## B2Be3Li2O8Zn (110) (P-4)
DFT-r2SCAN results
surface energy per unit area: 1.11 J/m^2

## C3NTi4 (R-3m)
DFT-r2SCAN results
mean atomic volume: 10.0 Å³/atom

## F-43m ZnSe(110) on R-3m KHoS2(10-14)
r2SCAN+rVV10 with HSE06 band edges results
remark: 4f levels left out
valence band offset (ZnSe relative to KHoS2): 0.470 eV
conduction band offset (ZnSe relative to KHoS2): -0.368 eV

## film of Pn-3m Ag2O(110) on I-42d CuInSe2(110)
r2SCAN+rVV10 results
interfacial work of separation: 1.08 J/m^2
d_min (film–substrate): 2.05 Å
potential step due to the interface dipole: 0.0325 eV

## Mg2OSc6 (Fm-3m)
DFT-PBEsol results
modulus of rigidity (G): 43 GPa
elastic modulus: 107 GPa

## film of I4/mcm RbN3(112) on I4/mcm KN3(112)
r2SCAN+rVV10 results
interfacial work of separation: 0.577 J/m^2
d_min (film–substrate): 2.89 Å
potential step due to the interface dipole: -0.100 eV

## P63/mmc MoSe2(0001) on P-3m1 CaI2(0001)
r2SCAN+rVV10 results
interfacial work of separation: 0.204 J/m^2
d_min (film–substrate): 3.80 Å
potential step due to the interface dipole: 0.128 eV

## Sn/InP(110)
DFT-r2SCAN results
interfacial energy: 0.441 J/m^2